## Pd2Pt3, thin (110)-oriented layer, approx. thickness: 8 Å, orientation: {100} (parent cubic basis)
DFT-PBEsol results
unit-cell edge length a: 3.900 Å
lattice parameter b: 19.46 Å
average distance from each atom to its closest neighbor: 2.703 Å
separation of the outermost nuclei along the surface normal: 5.881 Å

## Cu7Pt5 (space group C2/m), (010)-oriented surface, 8.1 Å thick layer
DFT-r2SCAN results
electronic density of states near the Fermi level (within about 0.2 eV): 0.610 states/eV per atom

## CuGdO2, thin (11-20)-oriented layer, film thickness ~7 Å, plane indexed on the ordered lattice, Ga replacing the outermost Gd atoms
DFT-r2SCAN results
largest atomic spin magnetic moment: 6.921 μB

## CoGe2IrLa (space group I-4m2), neutral La on the Ir site, periodic cell with 25 atoms
N12 results
electronic density of states near the Fermi level (within about 0.4 eV): 0.663 states/eV per atom

## Rh5Sn (space group C2/m)
PET-OMat-S (machine-learned potential) results
B_0: 213 GPa

## AlCaMg (space group P-62m), (10-10)-oriented surface, 6.8 Å thick layer
HSE03 results
remark: doubtful
electronic density of states near the Fermi level (within about 0.2 eV): 0.698 states/eV per atom

## Pd4Si (space group P4/nbm), (101)-oriented surface, 9.1 Å thick layer
optB86b-vdW results
work function φ: 4.98 eV

## ReS4Se4W3 (space group Pmm2)
r²SCAN+D3(BJ) results
unit-cell edge length a: 3.252 Å
lattice parameter b: 12.65 Å
c lattice constant: 5.612 Å

## Al6Ga2Sr (space group P4/mmm), Ge atom occupying an Al lattice site (site 2 of 3), 1 in every 24 substituted
DFT-HSE06 results
remark: doubtful
ΔE_sub: 0.52 eV

## Au2RhZn3 (space group P4/mmm), neutral vacancy on the Zn sublattice (14-fold site), periodic cell with 24 atoms
DFT-r2SCAN results
electronic density of states near the Fermi level (within about 0.4 eV): 0.282 states/eV per atom

## CaCo2PSi (space group I4mm), Rh atom occupying a Co lattice site, 1 in every 10 substituted
optPBE-vdW results
remark: doubtful: it includes the strain energy of another functional's geometry
ΔE_sub: -0.43 eV

## CdMgSSe2Zn (space group C2)
DFT-PBEsol results
formation energy from the elements: -0.84 eV per atom

## CsRbMgI4 (space group I4mm)
PET-OMAD-S (machine-learned potential) results
B_0: 12 GPa

## AsNi5Zn2 (space group I4/mmm), (100)-oriented surface, 3.6 Å thick layer
r²SCAN+rVV10 results
surface energy per unit area: 2.03 J/m^2

## BiBrCa4Te2 (space group Cccm)
WC results
direction-averaged hole mass m_h (harmonic mean): 0.236 m_e

## ordered ZnGeSb0.5P1.5 (space group C2)
DFT-PBEsol results
remark: doubtful
electron effective mass: 0.09 m_e

## scandium(III) selenide (space group C2/c), neutral interstitial Se, Se-rich limit, 30-atom supercell
DFT (LDA) results
remark: doubtful: it includes the strain energy of another functional's geometry
formation enthalpy: 0.74 eV

## Ag5Pt5Sr2 (space group Pmmm), Ni atom occupying a Pt lattice site (next to 5 Ag and 3 Pt), 1 in every 10 substituted
DFT (LDA) results
electronic density of states near the Fermi level (within about 0.4 eV): 0.469 states/eV per atom

## ordered In0.125Ga0.75Al0.125N (space group F-43m)
RS-DDH results
computed max. energy gap near E_F: 2.823 eV
computed electronic gap between occupied and empty levels: 2.823 eV

## NiCu3Al2 (space group P3m1), Pt substituting for Ni (next to 6 Cu and 6 Ni), 16.7% Pt
DFT-r2SCAN results
electronic density of states near the Fermi level (within about 0.4 eV): 0.440 states/eV per atom
spin polarization near the Fermi level: -9.64 %

## ordered CdSe0.4S0.2Te0.4 (space group Imm2)
DFT-PBEsol results
ΔE_mix vs. Imm2 Cd5S3Te2 and Imm2 Cd5Se3Te2: 1.674 meV atom⁻¹

## Br4Cs2I2Ta (space group I4/mmm)
DFT-PBEsol results
B_0: 12 GPa

## Na2Tl3Br5 (space group C2/m)
PET-OMat-S (machine-learned potential) results
G_H: 7.40 GPa
VRH Young's modulus: 19.08 GPa
ν (Hill average): 0.290
speed of sound (longitudinal, polycrystalline): 2.208 km s⁻¹
transverse elastic wave velocity in the polycrystal: 1.200 km s⁻¹
Debye characteristic temperature from elastic data: 122.8 K

## TiNbGe (space group P-62m), (10-10) surface, 11.9 Å film
WC results
electronic density of states near the Fermi level (within about 0.2 eV): 0.841 states/eV per atom